First-principles data

PBEsol on HSE06 geometries predicts that the F<sub>O</sub>–Y<sub>Hf</sub> complex in monoclinic hafnia in P2<sub>1</sub>/c (charge +1, spin 1/2, on the O site with 3 Hf at a mean 2.08 Å, about C1 symmetry, nucleus: Y with 6 O at 2.15 to 2.40 Å and 1 F at 2.23 Å, part of the defect, 2.4 Å from the atom with the most spin) has a spin-up minus spin-down electron count in the atom's Voronoi cell of 0.000 electrons.
PBEsol on HSE06 geometries predicts that the C<sub>Si</sub>–Mg<sub>Si</sub> complex in 4H-silicon carbide in P6<sub>3</sub>mc (4H polytype, charge +1, spin 3/2, on the hexagonal site of Si and the quasi-cubic site of Si, about Cs symmetry, nucleus: Si with 4 C at 1.85 to 1.88 Å, 1.85 Å from the atom with the most spin, mean of 2 alike) has a spin-up minus spin-down electron count in the atom's Voronoi cell of 0.027 electrons.